First-principles data

tetragonal Sn$_2$ZnNa$_2$As$_4$ (space group P$\bar{4}$m2) by a learned potential, on slabs that it relaxed and DFT didn't => area-weighted surface energy of the Wulff shape (MLIP-relaxed slabs, no DFT relaxation) 0.46 J m⁻², surface area share of the dominant form in the equilibrium morphology (slabs relaxed by ML potential, not DFT) 44 %, Wulff shape flatness (MLIP-relaxed slabs, no DFT relaxation) 1.76, equilibrium crystal shape (ECS) elongation from MLFF-relaxed slabs without DFT relaxation 1, sphericity of the equilibrium crystal shape from slabs relaxed with a machine-learning potential rather than DFT 0.87
rhombohedral Ga$_2$TaTi$_2$C$_2$ (space group R$\bar{3}$m) by a learned potential, on slabs that it relaxed and DFT didn't => area-weighted surface energy of the Wulff shape (MLIP-relaxed slabs, no DFT relaxation) 1.57 J m⁻², surface area share of the dominant form in the equilibrium morphology (slabs relaxed by ML potential, not DFT) 48 %, Wulff shape flatness (MLIP-relaxed slabs, no DFT relaxation) 1.53, equilibrium crystal shape (ECS) elongation from MLFF-relaxed slabs without DFT relaxation 1, sphericity of the equilibrium crystal shape from slabs relaxed with a machine-learning potential rather than DFT 0.84
tetragonal Ga$_2$MgBa (space group I4$_1$/amd), face: (0 0 1) by a learned potential, on slabs that it relaxed and DFT didn't => area-weighted surface energy of the Wulff shape (MLIP-relaxed slabs, no DFT relaxation) 0.45 J m⁻², surface area share of the dominant form in the equilibrium morphology (slabs relaxed by ML potential, not DFT) 21 %, Wulff shape flatness (MLIP-relaxed slabs, no DFT relaxation) 1, equilibrium crystal shape (ECS) elongation from MLFF-relaxed slabs without DFT relaxation 1.1, sphericity of the equilibrium crystal shape from slabs relaxed with a machine-learning potential rather than DFT 0.98, area fraction of {001} facets in the Wulff shape (MLIP-relaxed slabs, no DFT relaxation) 0.00 %
hexagonal Ta$_7$Cu$_3$O$_{19}$ (space group P6$_3$/m) by a learned potential, on slabs that it relaxed and DFT didn't => area-weighted surface energy of the Wulff shape (MLIP-relaxed slabs, no DFT relaxation) 1.47 J m⁻², surface area share of the dominant form in the equilibrium morphology (slabs relaxed by ML potential, not DFT) 30 %, Wulff shape flatness (MLIP-relaxed slabs, no DFT relaxation) 1, equilibrium crystal shape (ECS) elongation from MLFF-relaxed slabs without DFT relaxation 1.38, sphericity of the equilibrium crystal shape from slabs relaxed with a machine-learning potential rather than DFT 0.94
monoclinic HgSe (space group C2/c) by a learned potential, on slabs that it relaxed and DFT didn't => area-weighted surface energy of the Wulff shape (MLIP-relaxed slabs, no DFT relaxation) 0.29 J m⁻², surface area share of the dominant form in the equilibrium morphology (slabs relaxed by ML potential, not DFT) 37 %, Wulff shape flatness (MLIP-relaxed slabs, no DFT relaxation) 1.15, equilibrium crystal shape (ECS) elongation from MLFF-relaxed slabs without DFT relaxation 1.2, sphericity of the equilibrium crystal shape from slabs relaxed with a machine-learning potential rather than DFT 0.86
α-Fe by a learned potential, on slabs that it relaxed and DFT didn't => area-weighted surface energy of the Wulff shape (MLIP-relaxed slabs, no DFT relaxation) 2.81 J m⁻², surface area share of the dominant form in the equilibrium morphology (slabs relaxed by ML potential, not DFT) 35 %, Wulff shape flatness (MLIP-relaxed slabs, no DFT relaxation) 1, equilibrium crystal shape (ECS) elongation from MLFF-relaxed slabs without DFT relaxation 1, sphericity of the equilibrium crystal shape from slabs relaxed with a machine-learning potential rather than DFT 0.98
orthorhombic RhInLi$_2$F$_8$ (space group P2$_1$2$_1$2) by a learned potential, on slabs that it relaxed and DFT didn't => area-weighted surface energy of the Wulff shape (MLIP-relaxed slabs, no DFT relaxation) 0.73 J m⁻², surface area share of the dominant form in the equilibrium morphology (slabs relaxed by ML potential, not DFT) 27 %, Wulff shape flatness (MLIP-relaxed slabs, no DFT relaxation) 1.49, equilibrium crystal shape (ECS) elongation from MLFF-relaxed slabs without DFT relaxation 1.19, sphericity of the equilibrium crystal shape from slabs relaxed with a machine-learning potential rather than DFT 0.90
ZrAsP (space group P4/nmm) by a learned potential, on slabs that it relaxed and DFT didn't => area-weighted surface energy of the Wulff shape (MLIP-relaxed slabs, no DFT relaxation) 1.33 J m⁻², surface area share of the dominant form in the equilibrium morphology (slabs relaxed by ML potential, not DFT) 47 %, Wulff shape flatness (MLIP-relaxed slabs, no DFT relaxation) 1.25, equilibrium crystal shape (ECS) elongation from MLFF-relaxed slabs without DFT relaxation 1, sphericity of the equilibrium crystal shape from slabs relaxed with a machine-learning potential rather than DFT 0.93
monoclinic Cs$_2$S$_3$O$_{10}$ (space group C2/c) by a learned potential, on slabs that it relaxed and DFT didn't => area-weighted surface energy of the Wulff shape (MLIP-relaxed slabs, no DFT relaxation) 0.15 J m⁻², surface area share of the dominant form in the equilibrium morphology (slabs relaxed by ML potential, not DFT) 27 %, Wulff shape flatness (MLIP-relaxed slabs, no DFT relaxation) 1.02, equilibrium crystal shape (ECS) elongation from MLFF-relaxed slabs without DFT relaxation 1.02, sphericity of the equilibrium crystal shape from slabs relaxed with a machine-learning potential rather than DFT 0.88
tetragonal WRh$_2$O$_6$ (space group I4/m) by a learned potential, on slabs that it relaxed and DFT didn't => area-weighted surface energy of the Wulff shape (MLIP-relaxed slabs, no DFT relaxation) 1.11 J m⁻², surface area share of the dominant form in the equilibrium morphology (slabs relaxed by ML potential, not DFT) 37 %, Wulff shape flatness (MLIP-relaxed slabs, no DFT relaxation) 1, equilibrium crystal shape (ECS) elongation from MLFF-relaxed slabs without DFT relaxation 1.6, sphericity of the equilibrium crystal shape from slabs relaxed with a machine-learning potential rather than DFT 0.92
tetragonal La (space group P4/mmm) by a learned potential, on slabs that it relaxed and DFT didn't => area-weighted surface energy of the Wulff shape (MLIP-relaxed slabs, no DFT relaxation) 0.88 J m⁻², surface area share of the dominant form in the equilibrium morphology (slabs relaxed by ML potential, not DFT) 31 %, Wulff shape flatness (MLIP-relaxed slabs, no DFT relaxation) 1.01, equilibrium crystal shape (ECS) elongation from MLFF-relaxed slabs without DFT relaxation 1, sphericity of the equilibrium crystal shape from slabs relaxed with a machine-learning potential rather than DFT 0.95
B-Ta2O5 (space group C2/c) by a learned potential, on slabs that it relaxed and DFT didn't => area-weighted surface energy of the Wulff shape (MLIP-relaxed slabs, no DFT relaxation) 1.25 J m⁻², surface area share of the dominant form in the equilibrium morphology (slabs relaxed by ML potential, not DFT) 26 %, Wulff shape flatness (MLIP-relaxed slabs, no DFT relaxation) 1.06, equilibrium crystal shape (ECS) elongation from MLFF-relaxed slabs without DFT relaxation 1.18, sphericity of the equilibrium crystal shape from slabs relaxed with a machine-learning potential rather than DFT 0.92
tetragonal BiZrK (space group I4/mmm), face: (0 0 1) by a learned potential, on slabs that it relaxed and DFT didn't => area-weighted surface energy of the Wulff shape (MLIP-relaxed slabs, no DFT relaxation) 0.36 J m⁻², surface area share of the dominant form in the equilibrium morphology (slabs relaxed by ML potential, not DFT) 64 %, Wulff shape flatness (MLIP-relaxed slabs, no DFT relaxation) 3.72, equilibrium crystal shape (ECS) elongation from MLFF-relaxed slabs without DFT relaxation 1, sphericity of the equilibrium crystal shape from slabs relaxed with a machine-learning potential rather than DFT 0.70, area fraction of {001} facets in the Wulff shape (MLIP-relaxed slabs, no DFT relaxation) 64 %
rutile MoO2 (space group P42/mnm), face: (0 0 1) by a learned potential, on slabs that it relaxed and DFT didn't => area-weighted surface energy of the Wulff shape (MLIP-relaxed slabs, no DFT relaxation) 1.61 J m⁻², surface area share of the dominant form in the equilibrium morphology (slabs relaxed by ML potential, not DFT) 45 %, Wulff shape flatness (MLIP-relaxed slabs, no DFT relaxation) 1.26, equilibrium crystal shape (ECS) elongation from MLFF-relaxed slabs without DFT relaxation 1, sphericity of the equilibrium crystal shape from slabs relaxed with a machine-learning potential rather than DFT 0.90, area fraction of {001} facets in the Wulff shape (MLIP-relaxed slabs, no DFT relaxation) 0.00 %
orthorhombic LaScO3 (space group Pnma) by a learned potential, on slabs that it relaxed and DFT didn't => area-weighted surface energy of the Wulff shape (MLIP-relaxed slabs, no DFT relaxation) 1.52 J m⁻², surface area share of the dominant form in the equilibrium morphology (slabs relaxed by ML potential, not DFT) 58 %, Wulff shape flatness (MLIP-relaxed slabs, no DFT relaxation) 1.02, equilibrium crystal shape (ECS) elongation from MLFF-relaxed slabs without DFT relaxation 1.02, sphericity of the equilibrium crystal shape from slabs relaxed with a machine-learning potential rather than DFT 0.93
rhombohedral LaCsO$_2$ (space group R$\bar{3}$m) by a learned potential, on slabs that it relaxed and DFT didn't => area-weighted surface energy of the Wulff shape (MLIP-relaxed slabs, no DFT relaxation) 0.53 J m⁻², surface area share of the dominant form in the equilibrium morphology (slabs relaxed by ML potential, not DFT) 72 %, Wulff shape flatness (MLIP-relaxed slabs, no DFT relaxation) 1.3, equilibrium crystal shape (ECS) elongation from MLFF-relaxed slabs without DFT relaxation 1, sphericity of the equilibrium crystal shape from slabs relaxed with a machine-learning potential rather than DFT 0.85